Simulation summary

Compound  Space group  Functional  Mean density of states in a window of roughly ±0.2 eV centred on E$_F$ [states/eV per atom]
tetragonal Zn$_2$La$_3$N$_3$P$_2$  I4/mmm, tetragonal  optB88-vdW  0.432